First-principles data

Task: estimate the r2SCAN+rVV10 result for a single Cu adatom at an A step (with a square microfacet) of Cu(111) (remark: this method missed its lab check on metal adatoms).
Answer: ΔE_ads at the bottom of the step, from the free atom (negative for exothermic adsorption) -3.845 eV